First-principles data

Formula  System  Functional  Remark  C_Q (e²qQ/h) of ⁶⁷Zn [MHz]
amorphous InGaZnO4  Zn atom (bonded to 4 O; 3.33 Å from the defect) at an O vacancy holding one H (charge -1; as H on metal; the missing O was bonded to 2 In, 1 Ga and 1 Zn; nearest metals In at 1.6 Å, In at 2.0 Å, Zn at 2.2 Å, Ga at 3.3 Å and Ga at 3.4 Å)  HSE06 on r²SCAN geometries  such values missed their lab check; a learned potential made the glass; metals trap two of the electrons, and in HSE06 such forms are almost never as stable as charge +1  19.0